Simulation summary

According to PET-MAD-S 1.6 (machine-learned potential), ordered PtTa0.75Nb0.25 (I4/mmm) has a lowest optical phonon at the zone centre (negative if imaginary) of 65.46 cm⁻¹.